First-principles data

According to optB88-vdW//r²SCAN+rVV10, the reaction RuO4 → RuO3* + O* at a full inhibitor layer of trimethoxy(propyl)silane (bound by Si(nPr)(OMe)3 → SiC5H13O2* + CH3O*; 1.7 per nm²), less one molecule per cell, on clean (100) surface of TiN (A = 1.78 nm² per cell) (remark: not checked against measurements; from a constrained structure, not a true saddle; its electronic state is in doubt) has a transition-state energy referenced to the reactants at infinite separation of -7.52 eV and a shift of the transition-state energy by the inhibitor, inhibited less uninhibited surface, each at its best site of -1.45 eV.

At the HSE06-D3(BJ)//r²SCAN+rVV10 level, the reaction N-H* + MoCl5 → N-MoCl4* + HCl at a full inhibitor layer of hexafluoroacetylacetone (enol) (bound by Hhfac + NH2* → C5HO2F6* + NH3; 1.7 per nm²) on amorphous Si$_{3}$N$_{4}$ with surface densities of 4.3 NH$_{2}$ and 4.3 NH per nm² (A = 1.16 nm² per cell) (remark: not checked against measurements; its edge-sharing tetrahedra may be unusually reactive; one patch of a glass that a learned potential made; the slab has a lower form) shows a transition-state energy referenced to the reactants at infinite separation of 0.66 eV, a shift of the transition-state energy by the inhibitor, inhibited less uninhibited surface, each at its best site of 1.93 eV, an energy of the adsorbed products relative to the separated reactants of 0.09 eV and a reaction energy from the separated reactants to the separated products of -0.15 eV.

At the r²SCAN+rVV10 level, the reaction HfI4 → HfI3* + I* at a full inhibitor layer of trimethoxy(propyl)silane (bound by Si(nPr)(OMe)3 → SiC5H13O2* + CH2O* + ½ H2; 2.0 per nm²) on clean W(110) (A = 1.48 nm² per cell) (remark: not checked against measurements; from a constrained structure, not a true saddle; the inhibitors move aside, over an unknown barrier) shows a transition-state energy referenced to the reactants at infinite separation of -0.59 eV, an E$_{TS}$ − E$_{IS}$, with the adsorbed state as initial state (IS) of 0.13 eV and a shift of the transition-state energy by the inhibitor, inhibited less uninhibited surface, each at its best site of 4.60 eV.

According to r²SCAN+rVV10, the reaction O-H* + SiH3(nBu) → O-SiH2(nBu)* + H2 (SiH3(nBu) = butylsilane) on a-Al$_{2}$O$_{3}$ with an OH site density of 7.2 sites/nm² (A = 1.11 nm² per cell) (remark: this method missed its lab check on barriers; a higher saddle may lie on the way; one patch of a glass that a learned potential made; the slab has a lower form) has a transition-state energy referenced to the reactants at infinite separation of 0.02 eV.

At the PBE0-D3(BJ) on r²SCAN+rVV10 geometries level, the reaction Ti-O + NH3 → Ti-NH2 + H-O of one molecule with one Ti-O bond in TiO$_{2}$ (amorphous) (mean of representative bonds, n = 3) (remark: barely checked against measurements; a learned potential made the glass; probably about 0.2 eV too low, to judge by coupled cluster on molecules; the search is unsure in glasses with a metal; at some sites the attacked bond doesn't fully break) shows a transition state energy E$_{TS}$ (referenced to the free gas and pristine glass) of 2.15 eV.

At the HSE06-D3(BJ)//r²SCAN+rVV10 level, the reaction Mo(CO)6 → Mo(CO)5* + CO at a full inhibitor layer of acetic acid (bound by AcOH + OH* → C2H3O2* + H2O; 3.4 per nm²) on a-SiO$_{2}$ with an OH site density of 4.1 sites/nm² (A = 1.45 nm² per cell) (remark: not checked against measurements; one patch of a glass that a learned potential made; the slab has a lower form) shows a transition-state energy referenced to the reactants at infinite separation of 0.77 eV, an E$_{TS}$ − E$_{IS}$, with the adsorbed state as initial state (IS) of 1.51 eV, a shift of the transition-state energy by the inhibitor, inhibited less uninhibited surface, each at its best site of 0.52 eV, an energy of the adsorbed products relative to the separated reactants of 0.43 eV and a reaction energy from the separated reactants to the separated products of 0.65 eV.

At the rev-vdW-DF2 on r²SCAN+rVV10 geometries level, the reaction La-O + NH3 → La-NH2 + H-O of one molecule with one La-O bond in LaAlO$_{3}$ (amorphous) (at one typical 2.59 Å bond of the attacked LaO7 unit, leaving-group O attached to 1 Al and 3 La, its other bonds at 92°, 99° and 102° to this one) (remark: barely checked against measurements; a learned potential made the glass; other bonds change too; probably about 0.2 eV too low, to judge by coupled cluster on molecules; the search is unsure in glasses with a metal; a higher saddle may lie on the way) shows a transition state energy E$_{TS}$ (referenced to the free gas and pristine glass) of 1.96 eV and an E$_{TS}$ − E(lowest state of the molecule beside the bond) of 1.55 eV.

At the rev-vdW-DF2//r²SCAN+rVV10 level, the reaction MoO2Cl2 → MoO2Cl* + Cl* at a full inhibitor layer of acetic acid (bound by AcOH → C2H3O2* + ½ H2; 6.7 per nm²), less one molecule per cell, on bare Cu(111) (1.48 nm² cell) (remark: not checked against measurements; from a constrained structure, not a true saddle; the inhibitors move aside, over an unknown barrier; the top may be a constrained point on the way into the layer) shows a transition-state energy referenced to the reactants at infinite separation of -0.10 eV and a shift of the transition-state energy by the inhibitor, inhibited less uninhibited surface, each at its best site of 0.65 eV.

According to r²SCAN on r²SCAN+rVV10 geometries, the reaction Si-Si + H2O → Si-OH + H-Si of one molecule with one Si-Si bond in silicon-rich hydrogenated amorphous silicon nitride (SiN:H) with 13% H (modelled as Si52N56H16) (at one 2.6 Å bond picked for a low transition state, with the attacked Si bonded to 2 N and 2 Si, and the leaving Si to 1 N and 3 Si at angles of 109°, 112° and 126° to the bond) (remark: barely checked against measurements; the glass is a bond-switching model; probably about 0.2 eV too low, to judge by coupled cluster on molecules) has a transition state energy E$_{TS}$ (referenced to the free gas and pristine glass) of 0.33 eV and an E$_{TS}$ − E(lowest state of the molecule beside the bond) of 0.85 eV.

At the ωB97M-V//r²SCAN+rVV10 level, the reaction Ru(tmm)(CO)3 → Ru(tmm)(CO)2* + CO (Ru(tmm)(CO)3 = tricarbonyl(trimethylenemethane)ruthenium) at a full inhibitor layer of acetylacetone (enol) (bound by Hacac + OH* → C5H7O2* + H2O; 3.3 per nm²), less one molecule per cell, on a-HfO$_{2}$ with an OH site density of 6.7 sites/nm² (A = 1.19 nm² per cell) (remark: not checked against measurements; from a constrained structure, not a true saddle; one patch of a glass that a learned potential made) shows a transition-state energy referenced to the reactants at infinite separation of 1.75 eV, an E$_{TS}$ − E$_{IS}$, with the adsorbed state as initial state (IS) of 2.32 eV and a shift of the transition-state energy by the inhibitor, inhibited less uninhibited surface, each at its best site of 1.04 eV.

At the rev-vdW-DF2 on r²SCAN+rVV10 geometries level, the reaction Si-H + H2S → Si-SH + H2 of one molecule with one Si-H bond in hydrogenated amorphous silicon nitride (SiN:H) with 20% H (modelled as Si44N62H26) (lowest found in a search over such bonds) (remark: barely checked against measurements; the glass is a bond-switching model; probably about 0.2 eV too low, to judge by coupled cluster on molecules) shows a transition state energy E$_{TS}$ (referenced to the free gas and pristine glass) of 1.05 eV.

According to r²SCAN+rVV10, the reaction Ru(C6H6)(chd) → C12H13Ru* + H* (by C-H scission; Ru(C6H6)(chd) = (benzene)(1,3-cyclohexadiene)ruthenium) at a full inhibitor layer of (dimethylamino)trimethylsilane (bound by SiMe3(NMe2) → SiC5H14N* + ½ H2; 1.9 per nm²), less one molecule per cell, on clean Ru(0001) (A = 1.57 nm² per cell) (remark: not checked against measurements; a higher saddle may lie on the way) has a transition-state energy referenced to the reactants at infinite separation of -1.93 eV, an E$_{TS}$ − E$_{IS}$, with the adsorbed state as initial state (IS) of 0.06 eV and a shift of the transition-state energy by the inhibitor, inhibited less uninhibited surface, each at its best site of 1.20 eV.

According to r²SCAN+rVV10, the reaction MoCl5 → MoCl4* + Cl* at a full inhibitor layer of acetone (bound by acetone → C3H5O* + ½ H2; 4.6 per nm²) on bare Mo(110) (1.54 nm² cell) (remark: not checked against measurements; from a constrained structure, not a true saddle; the inhibitors move aside, over an unknown barrier) has a transition-state energy referenced to the reactants at infinite separation of -1.50 eV.

According to rev-vdW-DF2 on r²SCAN+rVV10 geometries, the reaction Si-CH3 + NH3 → Si-NH2 + CH4 of one molecule with one Si-CH3 bond in organosilicate glass (SiCOH) with one methyl group to three Si (modelled as Si30C10O55H30) (at one 1.83 Å bond picked as typical, with the attacked Si bonded to 3 O and 1 C, and the leaving C to 3 H and 1 Si at angles of 108°, 112° and 113° to the bond) (remark: barely checked against measurements; the glass is a bond-switching model; probably about 0.2 eV too low, to judge by coupled cluster on molecules) has a transition state energy E$_{TS}$ (referenced to the free gas and pristine glass) of 1.98 eV and an E$_{TS}$ − E(lowest state of the molecule beside the bond) of 2.17 eV.

According to PBE0-D3(BJ) on r²SCAN+rVV10 geometries, the reaction Si-Si + H2 → Si-H + H-Si of one molecule with one Si-Si bond in a-SiC:H with 42 at.% H (modeled as Si$_{40}$C$_{44}$H$_{60}$) (for one 2.28 Å bond taken as typical, between an attacked Si with 2 C and 2 Si nearest neighbours and a leaving Si with 3 C and 1 Si at 103°, 112° and 117° to the bond) (remark: barely checked against measurements; the glass is a bond-switching model; other bonds change too; probably about 0.2 eV too low, to judge by coupled cluster on molecules; leaves out any barrier to the bond's final parting) has a transition state energy E$_{TS}$ (referenced to the free gas and pristine glass) of 2.59 eV and an E$_{TS}$ − E(lowest state of the molecule beside the bond) of 2.58 eV.

At the r²SCAN+rVV10 level, the reaction Al-O + H2O → Al-OH + H-O of one molecule with one Al-O bond in Al$_{2}$SiO$_{5}$ (amorphous) (mean of representative bonds, n = 3) (remark: barely checked against measurements; a learned potential made the glass; probably about 0.2 eV too low, to judge by coupled cluster on molecules; the search is unsure in glasses with a metal; at some sites the attacked bond doesn't fully break) shows a transition state energy E$_{TS}$ (referenced to the free gas and pristine glass) of 1.63 eV.

According to PBE0-D3(BJ) on r²SCAN+rVV10 geometries, the reaction Si-H + NH3 → Si-NH2 + H2 of one molecule with one Si-H bond in a-SiCN:H with 39 at.% H (modeled as Si$_{36}$N$_{22}$C$_{28}$H$_{54}$) (attack at Si bearing 2 H, 1 N and 1 C, leaving H attached to 1 Si, at one 1.5 Å bond selected for a low-energy TS) (remark: barely checked against measurements; the glass is a bond-switching model; probably about 0.2 eV too low, to judge by coupled cluster on molecules; the highest of 2 saddles) has a transition state energy E$_{TS}$ (referenced to the free gas and pristine glass) of 0.83 eV and an E$_{TS}$ − E(lowest state of the molecule beside the bond) of 1.21 eV.

At the optB88-vdW//r²SCAN+rVV10 level, the reaction MoCl5 → MoCl4* + Cl* at a full inhibitor layer of aniline (bound by aniline → C6H6N* + ½ H2; 3.4 per nm²), less one molecule per cell, on bare WC(0001), ending in W (A = 0.88 nm² per cell) (remark: not checked against measurements; from a constrained structure, not a true saddle; the true top may be higher) shows a transition-state energy referenced to the reactants at infinite separation of -3.23 eV and an E$_{TS}$ − E$_{IS}$, with the adsorbed state as initial state (IS) of 0.36 eV.

At the PBE0-D3(BJ) on r²SCAN+rVV10 geometries level, the reaction Si-OH + H2O → Si-OH + H2O of one molecule with one Si-OH bond in SiO$_{2}$ glass with six Si atoms per OH group (represented by Si$_{36}$O$_{75}$H$_{6}$) (one typical bond, r(Si–O) = 1.62 Å, CN(attacked Si) = 4 O, CN(leaving O) = 1 H + 1 Si, θ at O = 118° relative to the bond) (remark: barely checked against measurements; the glass is a bond-switching model; probably about 0.2 eV too low, to judge by coupled cluster on molecules; the highest of 2 saddles) shows a transition state energy E$_{TS}$ (referenced to the free gas and pristine glass) of 1.00 eV and an E$_{TS}$ − E(lowest state of the molecule beside the bond) of 1.46 eV.

At the rev-vdW-DF2//r²SCAN+rVV10 level, the reaction O-H* + MoO2Cl2 → O-MoO2Cl* + HCl at a full inhibitor layer of trimethoxy(propyl)silane (bound by Si(nPr)(OMe)3 + H* → SiC5H13O2* + CH4O; 2.3 per nm²), less one molecule per cell, on hydroxylated ($\bar{1}$11) surface of monoclinic ZrO$_{2}$, with 4.5 bridging OH groups per nm² (A = 1.33 nm² per cell) (remark: not checked against measurements; an unconfirmed saddle) shows a transition-state energy referenced to the reactants at infinite separation of -1.64 eV, an E$_{TS}$ − E$_{IS}$, with the adsorbed state as initial state (IS) of 0.44 eV and a shift of the transition-state energy by the inhibitor, inhibited less uninhibited surface, each at its best site of 0.07 eV.

At the RPBE//r²SCAN+rVV10 level, the reaction PH3(g) → PH2* + H* (dissociative adsorption) at the two atoms of one dimer (bare Ge and bare Ge) on 2×1-reconstructed clean Si(001) (A = 2.36 nm² per surface cell) (remark: r2SCAN+rVV10 missed its lab check on barriers) shows an apparent barrier referenced to separated reactants of 0.40 eV and a reverse barrier of 1.33 eV.

At the rev-vdW-DF2//r²SCAN+rVV10 level, the reaction O-H* + Hf(NMe2)4 → O-Hf(NMe2)3* + HNMe2 (Hf(NMe2)4 = tetrakis(dimethylamido)hafnium) at a full inhibitor layer of acetylacetone (enol) (bound by Hacac + OH* → C5H7O2* + H2O; 3.1 per nm²), less one molecule per cell, on amorphous Ta2O5 with 4.7 OH per nm² (1.27 nm² cell) (remark: not checked against measurements; one patch of a glass that a learned potential made; other bonds change too; the slab has a lower form) shows a transition-state energy referenced to the reactants at infinite separation of -1.83 eV, an energy of the adsorbed products relative to the separated reactants of -2.32 eV and a reaction energy from the separated reactants to the separated products of -1.61 eV.

According to r²SCAN on r²SCAN+rVV10 geometries, the reaction Si-CH3 + HF → Si-F + CH4 of one molecule with one Si-CH3 bond in Si$_{27}$C$_{18}$O$_{45}$H$_{54}$ model of porous organosilicate glass (SiCOH) with two methyls for every three silicon atoms (attack at the Si of one SiO3C1 unit, 1.83 Å bond taken as typical, leaving C attached to 3 H and 1 Si at 110°, 110° and 112° to this bond) (remark: barely checked against measurements; the glass is a bond-switching model; probably about 0.2 eV too low, to judge by coupled cluster on molecules) has a transition state energy E$_{TS}$ (referenced to the free gas and pristine glass) of 1.51 eV and an E$_{TS}$ − E(lowest state of the molecule beside the bond) of 1.86 eV.

At the r²SCAN+rVV10 level, the reaction Si-O + H2O → Si-OH + H-O of one molecule with one Si-O bond in amorphous SiOCN with 11% H (modelled as Si40O40N18C10H14) (at one 1.66 Å bond picked as typical, with the attacked Si bonded to 2 O, 1 N and 1 C, and the leaving O to 2 Si at an angle of 120° to the bond) (remark: barely checked against measurements; the glass is a bond-switching model; probably about 0.2 eV too low, to judge by coupled cluster on molecules; the attacked bond doesn't fully break) shows a transition state energy E$_{TS}$ (referenced to the free gas and pristine glass) of 1.48 eV and an E$_{TS}$ − E(lowest state of the molecule beside the bond) of 2.00 eV.